(2×1)-reconstructed Si(100) surface with one H per dimer atom, to which 0.8 HF per nm² are then added, recoil ejection of SiHF from the surface, kick along the outward normal to the group SiHF as a whole, which has 2 Si-Si bonds to the surface and whose Si lies 1.34 Å below the highest atom, 1.18 nm² cell at 0 K | DFT-r2SCAN (remark: Bader's method divides the host's own bonds unreliably) | pre-kick Bader charge of the kicked Si: 1.34 e | mean Bader charge on the bonded Si neighbors before the kick: 0.03 e
(100) face of Si₀.₅Ge₀.₅ with a dimer reconstruction of 2×1 periodicity and one chemisorbed chlorine per dimer atom, recoil ejection of SiCl from the surface, kick along the outward normal to the group SiCl as a whole, which has 3 Si-Ge bonds to the surface and whose Si lies 2.03 Å below the highest atom, 1.22 nm² cell at 0 K | DFT-r2SCAN (remark: Bader's method divides the host's own bonds unreliably) | pre-kick Bader charge of the kicked Si: 1.02 e | mean Bader charge on the bonded Ge neighbors before the kick: -0.06 e